Relaxed structures from a DFT study of Cr on Al's site at the threading screw (c-type) dislocation in AlN (P63mc)

They can include metastable forms and reference structures, such as a clean host or a free molecule. Learned potentials proposed many of the starting structures, and made any amorphous part.

The defect in the dipole's cell (Al335CrN336, net moment 1 μB), relaxed in r2SCAN:
672
Lattice="17.0646 -18.8737 2.4891 20.2065 18.8737 -2.4891 0 0 9.9566" pbc="T T T"
N 26.644 11.679 -1.409
N 15.871 14.309 -1.358
N 17.384 11.666 -1.345
N 20.46 11.692 -1.206
N 23.553 11.692 -1.23
N 18.918 14.403 -1.099
Al 14.23 9.885 -1.045
N 22.009 14.402 -1.042
Al 26.671 9.878 -0.864
Al 15.801 12.529 -0.851
Al 15.801 7.222 -0.834
Al 17.352 9.881 -0.776
N 20.471 17.108 -0.776
Al 18.9 7.191 -0.651
Al 25.115 7.19 -0.736
Al 20.452 9.889 -0.655
Al 23.56 9.887 -0.685
Al 25.118 12.576 -0.668
Al 17.346 4.505 -0.561
Al 22.007 7.192 -0.617
Al 18.899 12.583 -0.627
Al 22.007 12.583 -0.569
Al 20.451 4.498 -0.465
Al 23.565 4.496 -0.511
Al 17.348 15.257 -0.503
Al 20.455 15.275 -0.379
Al 18.899 1.81 -0.233
Al 22.006 1.806 -0.221
N 34.43 1.869 -0.214
N 4.92 4.509 -0.107
N 31.221 1.851 0.019
Al 1.819 0.889 0.104
Al 4.907 0.883 0.096
N 7.983 4.611 0.091
Al 14.114 -0.921 0.197
Al 35.99 0.897 0.167
N 9.338 2.072 0.173
N 32.839 4.524 0.227
Al 26.578 -0.949 0.263
Al 7.945 0.925 0.251
Al 32.833 0.967 0.308
N 9.597 7.198 0.389
Al 15.766 -3.577 0.494
Al 25.074 -3.602 0.5
Al 6.458 3.595 0.48
N 11.149 9.872 0.517
N 11.065 -4.502 0.604
N 29.806 -4.506 0.603
N 11.16 4.501 0.58
Al 29.747 -1.562 0.741
Al 11.067 1.499 0.672
N 29.704 4.488 0.706
N 12.71 7.198 0.745
Al 12.663 -3.526 0.826
Al 7.979 6.346 0.8
Al 26.599 -6.344 0.861
Al 28.081 -3.773 0.866
Al 31.322 3.53 0.915
Al 9.451 3.771 0.878
N 28.189 7.186 0.897
N 14.258 9.889 0.856
N 12.874 1.961 1.034
N 26.634 9.873 1.036
N 15.801 12.594 1.044
N 7.978 -4.488 1.061
N 31.552 -1.979 1.108
N 14.282 4.552 1.089
N 15.818 7.209 1.066
N 17.361 9.901 1.123
Al 11.13 -6.284 1.185
Al 29.737 -6.306 1.225
N 9.563 -1.738 1.226
N 26.627 4.479 1.152
Al 11.118 6.301 1.155
N 18.902 7.185 1.25
N 25.085 7.184 1.162
N 20.449 9.899 1.247
N 23.542 9.895 1.216
N 25.09 12.594 1.234
Al 9.573 -8.991 1.33
N 17.345 4.474 1.339
Al 29.784 6.278 1.298
N 21.995 7.186 1.285
Al 12.67 8.992 1.298
N 18.9 12.614 1.274
N 21.995 12.603 1.331
N 4.902 -4.478 1.353
N 28.148 1.738 1.371
N 20.441 4.476 1.436
N 23.54 4.478 1.391
Al 14.214 11.68 1.442
N 17.33 15.312 1.386
Al 9.564 -3.618 1.516
N 6.433 -1.777 1.533
Al 28.222 8.979 1.479
N 20.44 15.304 1.52
Al 8.016 -6.301 1.559
Al 31.348 -3.721 1.569
N 15.767 1.749 1.576
N 25.05 1.776 1.58
Al 12.705 3.682 1.552
Al 14.237 6.343 1.564
Al 15.786 9.005 1.607
N 3.358 -1.771 1.679
N 34.464 -1.767 1.681
N 18.875 1.77 1.668
N 21.976 1.773 1.68
Al 28.213 3.64 1.656
Al 26.662 6.299 1.658
Al 25.104 8.982 1.728
Al 26.651 11.65 1.674
Al 17.332 11.693 1.734
Al 15.735 14.388 1.698
Al 17.334 6.298 1.807
Al 18.891 8.992 1.795
Al 21.997 8.992 1.838
Al 23.551 11.684 1.848
Al 6.469 -3.611 1.922
Al 15.772 3.607 1.909
Al 20.443 6.295 1.913
Al 23.551 6.296 1.87
Al 20.439 11.693 1.871
N 17.297 -0.929 1.989
N 20.416 -0.921 1.978
N 23.516 -0.928 2.01
N 1.81 0.925 2.004
N 4.908 0.929 2.002
Al 25.099 3.608 1.981
Al 18.863 14.394 1.983
Al 21.993 14.38 2.035
Al 3.359 -3.602 2.084
N 14.09 -0.976 2.117
N 26.56 -0.942 2.127
N 7.952 0.939 2.117
N 35.97 0.929 2.061
Al 18.881 3.602 2.073
Al 21.99 3.602 2.094
Al 7.884 -0.887 2.228
Al 32.838 -0.944 2.237
Al 10.669 -0.714 2.206
Al 14.135 0.947 2.184
N 32.785 0.983 2.209
N 18.88 -14.366 2.339
N 18.867 -3.609 2.256
N 21.98 -3.612 2.268
Al 4.899 -0.912 2.344
Al 29.303 0.655 2.254
Al 17.312 0.911 2.333
Al 26.495 0.88 2.292
Al 20.428 17.07 2.293
N 15.768 -14.345 2.441
N 20.427 -6.293 2.433
N 15.748 -3.616 2.389
N 25.089 -3.627 2.406
Al 1.811 -0.908 2.392
Al 35.981 -0.911 2.418
Al 20.422 0.911 2.368
Al 23.51 0.909 2.362
N 10.981 1.001 2.437
N 6.476 3.62 2.386
N 17.325 -11.674 2.521
N 20.431 -11.674 2.484
N 18.876 -8.983 2.519
N 21.98 -8.978 2.545
N 17.316 -6.296 2.491
N 23.539 -6.306 2.52
N 29.604 -1.08 2.521
N 23.524 -11.649 2.598
N 15.767 -8.995 2.637
N 14.205 -11.667 2.704
N 25.095 -9.005 2.718
N 14.205 -6.337 2.694
N 28.163 -3.751 2.714
N 12.634 -3.68 2.732
Al 15.736 -1.766 2.727
Al 18.862 -1.78 2.662
Al 21.965 -1.783 2.677
Al 3.362 1.784 2.683
N 9.555 3.696 2.738
N 8.023 6.322 2.7
N 26.634 -6.346 2.758
Al 25.038 -1.794 2.796
Al 6.44 1.785 2.777
Al 34.418 1.781 2.81
N 31.294 3.678 2.815
Al 17.332 -15.281 2.89
Al 20.43 -15.291 2.861
N 12.641 -8.99 2.894
Al 20.424 -4.476 2.908
Al 18.883 -12.589 3.038
N 11.076 -11.679 3.011
Al 17.325 -4.476 2.966
Al 23.523 -4.488 2.986
Al 28.037 -1.912 3.042
Al 9.495 1.852 3.045
Al 4.912 4.487 2.969
Al 14.235 -15.259 3.067
Al 15.785 -12.576 3.148
Al 21.973 -12.586 3.078
Al 17.337 -9.888 3.149
Al 20.428 -9.883 3.106
Al 18.88 -7.179 3.069
Al 21.972 -7.177 3.089
N 11.081 -6.302 3.086
N 29.764 -6.321 3.118
N 11.16 6.276 3.057
Al 23.512 -9.873 3.214
N 9.532 -8.991 3.228
Al 15.79 -7.2 3.197
Al 14.239 -4.536 3.178
Al 7.978 4.522 3.224
N 29.74 6.295 3.199
N 12.71 8.967 3.199
Al 14.232 -9.883 3.334
Al 25.061 -7.208 3.26
Al 26.592 -4.542 3.255
Al 12.722 -1.958 3.317
Al 32.898 4.536 3.271
N 14.26 11.668 3.341
Al 12.676 -12.576 3.394
N 9.42 -3.725 3.385
N 31.262 -3.598 3.434
Al 31.405 1.94 3.366
N 12.672 3.524 3.45
N 28.192 8.984 3.379
Al 26.628 -9.886 3.457
Al 12.678 -7.2 3.483
N 7.954 -6.332 3.46
N 28.092 3.712 3.51
N 14.253 6.272 3.459
Al 9.564 7.188 3.461
N 15.811 8.977 3.504
Al 11.123 -9.895 3.634
Al 28.172 -7.209 3.55
N 26.613 6.321 3.559
N 25.081 8.991 3.628
Al 11.117 9.874 3.602
N 17.359 11.693 3.63
N 26.633 11.667 3.575
N 15.799 14.405 3.583
Al 11.098 -4.513 3.671
Al 29.671 -4.542 3.699
Al 11.076 4.497 3.679
N 17.351 6.271 3.705
N 18.904 8.982 3.694
N 21.994 8.989 3.739
N 23.544 11.7 3.749
Al 9.565 -7.209 3.845
N 6.425 -3.578 3.832
N 10.959 -1.372 3.802
N 29.637 1.325 3.825
N 15.788 3.563 3.8
Al 29.771 4.51 3.783
N 20.445 6.277 3.813
N 23.535 6.281 3.772
Al 12.664 7.189 3.836
N 20.445 11.704 3.774
N 25.075 3.581 3.888
Al 14.226 9.882 3.936
N 18.878 14.429 3.888
N 21.999 14.409 3.937
N 3.334 -3.573 3.984
Al 30.946 -1.789 4.026
N 18.887 3.575 3.971
N 21.983 3.577 3.993
Al 28.222 7.198 3.968
N 7.9 -0.869 4.075
N 14.126 0.866 4.099
N 26.549 0.878 4.139
Al 14.199 4.488 4.143
Al 15.777 7.193 4.143
Al 26.662 9.874 4.119
Al 15.776 12.588 4.1
Al 7.964 -4.596 4.178
Al 9.284 -2.057 4.208
N 4.878 -0.878 4.244
N 32.688 -0.912 4.157
N 17.308 0.878 4.226
Al 25.093 7.214 4.246
Al 17.335 9.892 4.196
N 20.462 17.113 4.193
N 1.785 -0.879 4.291
N 35.924 -0.879 4.31
N 20.422 0.883 4.267
N 23.512 0.882 4.262
Al 12.458 1.765 4.253
Al 27.97 2.018 4.296
Al 26.618 4.58 4.265
Al 18.884 7.193 4.325
Al 20.441 9.896 4.323
Al 23.55 9.897 4.295
Al 18.881 12.6 4.349
Al 25.115 12.581 4.311
Al 4.896 -4.504 4.432
Al 17.314 4.496 4.415
Al 21.993 7.198 4.362
Al 21.999 12.589 4.409
Al 20.432 4.501 4.513
Al 23.539 4.504 4.47
Al 17.301 15.315 4.461
N 15.802 -1.822 4.622
N 18.886 -1.809 4.561
N 21.988 -1.809 4.576
N 3.386 1.811 4.582
Al 15.707 1.804 4.596
Al 20.444 15.282 4.596
Al 6.43 -1.81 4.671
N 25.087 -1.813 4.692
Al 34.286 -1.786 4.678
N 6.521 1.808 4.678
Al 18.859 1.81 4.738
Al 25.062 1.811 4.711
N 34.462 1.826 4.7
N 17.322 -15.255 4.789
N 20.432 -15.261 4.761
N 20.437 -4.497 4.808
N 28.132 -1.952 4.843
Al 3.342 -1.808 4.763
Al 21.972 1.812 4.764
N 18.881 -12.573 4.938
N 17.329 -4.504 4.865
N 23.553 -4.506 4.887
N 9.702 1.854 4.902
N 4.944 4.5 4.871
N 14.207 -15.242 4.96
N 15.768 -12.564 5.046
N 21.987 -12.571 4.979
N 17.331 -9.889 5.048
N 20.436 -9.881 5.006
N 18.883 -7.19 4.969
N 21.991 -7.188 4.99
N 23.539 -9.879 5.113
N 15.787 -7.223 5.095
N 14.264 -4.613 5.074
N 26.658 -4.552 5.145
Al 17.343 -0.88 5.061
Al 20.434 -0.882 5.057
Al 23.532 -0.882 5.099
Al 1.828 0.887 5.08
Al 4.94 0.88 5.085
Al 36.005 0.89 5.128
N 8.061 4.513 5.114
Al 17.327 -17.085 5.197
N 14.211 -9.873 5.232
N 25.099 -7.215 5.157
N 12.91 -2.074 5.15
Al 14.303 -0.925 5.224
Al 26.698 -0.945 5.202
Al 8.132 0.921 5.181
N 31.577 2.07 5.194
N 32.91 4.613 5.169
N 12.655 -12.536 5.286
Al 18.887 -3.576 5.335
Al 21.989 -3.579 5.346
Al 32.967 0.929 5.333
Al 18.883 -14.389 5.417
N 26.662 -9.899 5.356
N 12.648 -7.204 5.385
N 28.219 -7.232 5.449
N 9.612 7.192 5.359
Al 15.785 -14.383 5.519
N 11.091 -9.888 5.534
Al 20.435 -6.274 5.512
Al 15.79 -3.593 5.455
Al 25.094 -3.587 5.49
Al 6.482 3.579 5.475
N 11.158 9.881 5.502
Al 17.34 -11.688 5.599
Al 20.431 -11.684 5.563
Al 18.886 -8.981 5.597
Al 21.978 -8.975 5.627
Al 17.34 -6.283 5.566
Al 23.536 -6.282 5.603
N 29.752 -4.576 5.587
N 11.086 -4.503 5.57
Al 29.91 1.345 5.649
N 11.181 4.499 5.572
Al 23.515 -11.671 5.687
Al 15.798 -8.998 5.717
N 9.536 -7.202 5.746
Al 11.181 -1.499 5.652
N 29.747 4.508 5.676
N 12.707 7.189 5.732
Al 14.239 -11.67 5.777
Al 25.079 -8.993 5.799
Al 14.267 -6.346 5.788
Al 26.632 -6.309 5.834
Al 28.184 -3.541 5.811
Al 9.583 3.527 5.8
Al 8.021 6.293 5.771
N 14.263 9.882 5.834
Al 12.797 -3.77 5.861
N 30.8 -1.913 5.894
Al 31.447 3.745 5.948
N 28.192 7.201 5.869
Al 12.679 -8.993 5.972
N 9.373 -1.962 6.02
N 14.27 4.485 6.025
N 15.812 7.189 6.039
N 26.645 9.895 6.018
N 15.844 12.559 6.002
Al 11.129 -11.679 6.095
N 7.964 -4.553 6.082
N 28.134 1.889 6.125
Al 11.117 6.284 6.146
N 25.089 7.198 6.147
N 17.368 9.882 6.095
Al 11.128 -6.302 6.15
Al 29.715 -6.317 6.219
N 12.684 1.736 6.194
N 26.638 4.521 6.168
N 18.905 7.18 6.226
N 20.454 9.896 6.224
N 23.547 9.9 6.195
N 25.104 12.604 6.21
Al 9.574 -8.994 6.305
N 4.897 -4.471 6.332
N 17.347 4.477 6.317
Al 29.786 6.298 6.269
N 21.999 7.185 6.263
Al 12.676 8.987 6.276
N 18.914 12.607 6.251
N 22.007 12.604 6.309
N 20.449 4.474 6.414
N 23.552 4.471 6.371
Al 14.239 11.674 6.409
N 17.383 15.336 6.374
Al 9.542 -3.681 6.542
Al 31.229 -3.655 6.457
N 15.816 1.776 6.5
Al 12.683 3.618 6.481
Al 14.232 6.3 6.518
Al 28.23 8.992 6.457
N 20.473 15.308 6.495
Al 8.009 -6.342 6.561
N 6.479 -1.748 6.567
N 34.379 -1.698 6.607
N 18.896 1.773 6.64
N 25.133 1.75 6.608
Al 28.229 3.637 6.612
Al 15.788 8.99 6.579
N 3.367 -1.767 6.663
N 22.005 1.77 6.665
Al 26.669 6.323 6.652
Al 25.112 8.997 6.708
Al 17.356 11.663 6.711
Al 26.676 11.683 6.651
Al 15.842 14.302 6.697
Al 17.337 6.297 6.784
Al 23.559 6.294 6.848
Al 18.898 8.983 6.772
Al 22.004 8.991 6.815
Al 20.453 11.687 6.849
Al 23.565 11.689 6.826
Al 6.473 -3.606 6.902
Al 15.779 3.611 6.887
Al 20.448 6.292 6.891
N 17.343 -0.928 6.967
N 20.445 -0.922 6.958
N 23.562 -0.928 6.995
N 1.838 0.929 6.98
N 4.952 0.93 6.979
N 36.023 0.954 7.034
Al 18.89 3.603 7.048
Al 25.122 3.601 6.958
Al 18.909 14.382 6.956
Al 22.019 14.379 7.013
N 17.34 -17.056 7.094
Al 3.358 -3.598 7.066
N 26.756 -0.961 7.129
N 14.299 -0.939 7.089
N 8.157 0.975 7.101
Al 22.003 3.6 7.075
N 18.884 -3.609 7.236
N 21.998 -3.611 7.246
Al 8.113 -0.947 7.172
Cr 30.494 -0.886 7.235
Al 11.574 0.72 7.176
Al 14.362 0.888 7.196
Al 26.767 0.927 7.209
N 33.037 1.08 7.203
N 18.89 -14.37 7.317
Al 4.934 -0.909 7.325
N 30.187 0.797 7.337
Al 17.352 0.913 7.308
Al 20.447 0.911 7.345
Al 23.566 0.907 7.34
Al 20.506 17.071 7.278
N 15.78 -14.356 7.416
N 20.437 -6.295 7.412
N 15.773 -3.619 7.361
N 25.118 -3.617 7.388
N 11.272 -0.997 7.412
Al 1.821 -0.905 7.366
Al 35.997 -0.888 7.37
N 6.498 3.616 7.37
N 17.332 -11.676 7.498
N 20.442 -11.68 7.464
N 18.883 -8.986 7.497
N 21.992 -8.985 7.526
N 17.327 -6.298 7.467
N 23.552 -6.301 7.502
Al 33.059 -0.696 7.489
N 23.55 -11.677 7.582
N 15.777 -8.987 7.617
Al 18.892 -1.78 7.644
N 14.226 -11.64 7.677
N 25.107 -9.002 7.696
N 14.223 -6.323 7.688
N 26.665 -6.332 7.726
N 12.693 -3.696 7.72
N 28.249 -3.65 7.732
Al 15.81 -1.783 7.748
Al 21.998 -1.782 7.653
Al 25.13 -1.772 7.731
Al 3.391 1.785 7.658
Al 6.512 1.768 7.712
N 9.612 3.679 7.705
N 8.038 6.334 7.663
Al 20.443 -15.293 7.838
Al 34.543 1.868 7.848
N 31.339 3.686 7.813
Al 17.342 -15.287 7.867
N 12.647 -8.979 7.872
Al 17.34 -4.481 7.941
Al 20.438 -4.477 7.885
Al 14.244 -15.268 8.022
Al 18.89 -12.591 8.016
N 11.091 -11.662 7.997
Al 18.888 -7.181 8.047
Al 23.544 -4.479 7.964
Al 12.753 -1.849 8.021
Al 4.925 4.481 7.95
N 11.164 6.298 8.047
Al 15.792 -12.577 8.12
Al 21.986 -12.594 8.06
Al 17.343 -9.888 8.128
Al 20.435 -9.886 8.084
Al 21.984 -7.179 8.067
N 11.087 -6.277 8.051
N 29.787 -6.296 8.123
Al 31.457 1.848 8.121
Al 23.528 -9.886 8.19
N 9.538 -8.972 8.207
Al 15.801 -7.195 8.184
Al 25.082 -7.198 8.228
Al 14.27 -4.52 8.205
Al 26.644 -4.517 8.178
Al 28.227 -1.877 8.227
Al 8.007 4.536 8.152
N 29.739 6.269 8.172
N 12.714 8.983 8.175
Al 14.242 -9.867 8.314
Al 9.523 1.957 8.296
Al 32.924 4.53 8.291
N 14.274 11.669 8.309
Al 12.713 -12.528 8.379
Al 26.636 -9.89 8.434
N 31.465 -3.663 8.368
N 9.576 -3.524 8.439
N 12.825 3.724 8.351
N 14.293 6.328 8.419
Al 9.567 7.196 8.444
N 28.196 8.974 8.358
Al 12.682 -7.188 8.457
Al 28.189 -7.192 8.536
N 7.996 -6.274 8.456
N 28.211 3.508 8.531
N 26.65 6.271 8.549
N 15.824 8.993 8.48
Al 11.127 -9.879 8.615
Al 11.148 4.511 8.637
N 25.096 8.979 8.607
Al 11.121 9.881 8.577
Al 11.172 -4.496 8.667
Al 29.79 -4.49 8.667
N 17.365 6.278 8.687
N 23.55 6.271 8.747
N 18.917 8.974 8.673
N 22.004 8.982 8.716
Al 9.584 -7.189 8.836
N 6.46 -3.564 8.792
N 11.285 1.373 8.775
N 15.821 3.577 8.796
Al 29.821 4.483 8.768
N 20.458 6.273 8.791
Al 12.68 7.205 8.802
N 29.989 -1.337 8.863
N 18.909 3.575 8.948
N 25.103 3.565 8.853
N 3.362 -3.572 8.964
N 14.343 0.869 9.043
N 22.004 3.573 8.973
Al 28.235 7.186 8.955
Al 8.049 -4.488 9.135
N 8.124 -0.866 9.086
N 26.72 0.858 9.142
Al 14.281 4.595 9.141
Al 31.703 -1.977 9.239
Al 9.791 -1.765 9.244
N 4.945 -0.876 9.218
N 17.366 0.879 9.207
N 20.452 0.881 9.244
N 23.559 0.874 9.234
Al 12.961 2.057 9.178
Al 26.679 4.498 9.221
N 1.841 -0.874 9.264
N 36.052 -0.855 9.269
N 33.11 -0.749 9.311
Al 4.932 -4.494 9.407
N 18.863 -1.807 9.544
Al 28.213 1.862 9.47
Al 6.543 -1.803 9.586
N 15.725 -1.807 9.649
N 21.976 -1.812 9.552
N 25.067 -1.83 9.629
N 3.365 1.815 9.556
N 6.447 1.824 9.608
Al 15.814 1.81 9.636
Al 25.132 1.801 9.634
N 20.446 -15.259 9.738
Al 3.396 -1.806 9.733
N 17.339 -15.247 9.769
N 17.304 -4.495 9.843
N 20.425 -4.495 9.786
Al 34.536 -1.792 9.76
N 14.244 -15.194 9.927
N 18.885 -12.567 9.916
N 18.873 -7.184 9.948
N 23.536 -4.51 9.864
N 12.541 -1.855 9.878
N 21.992 -12.575 9.959
N 15.777 -12.543 10.02
N 17.326 -9.874 10.027
N 20.433 -9.88 9.984
N 21.982 -7.189 9.966
Al 20.423 -0.884 10.034
N 23.536 -9.882 10.087
N 15.762 -7.192 10.08
N 25.084 -7.23 10.127
N 26.605 -4.612 10.073
N 14.185 -4.513 10.096
N 28.014 -2.048 10.114
Al 17.308 -0.879 10.05
Al 23.521 -0.89 10.062
Al 17.365 -17.077 10.18
N 14.207 -9.866 10.213
N 12.664 -12.541 10.279
N 26.664 -9.892 10.335
Al 18.872 -3.575 10.313
Al 21.976 -3.58 10.324
Al 18.896 -14.384 10.396
N 12.633 -7.195 10.355
N 28.22 -7.21 10.436
Al 15.808 -14.352 10.496
Al 20.435 -11.683 10.541
N 11.089 -9.888 10.514
Al 17.329 -6.274 10.549
Al 20.427 -6.273 10.489
Al 17.344 -11.674 10.577
Al 18.884 -8.975 10.575
Al 21.975 -8.975 10.602
Al 23.525 -6.287 10.576
Al 23.52 -11.673 10.655
Al 15.788 -8.979 10.697
N 9.54 -7.195 10.733
Al 14.245 -11.663 10.763
Al 25.07 -9.001 10.775
Al 14.226 -6.292 10.759
Al 12.676 -8.983 10.95
Al 11.127 -11.684 11.069
N 17.328 -17.048 12.08
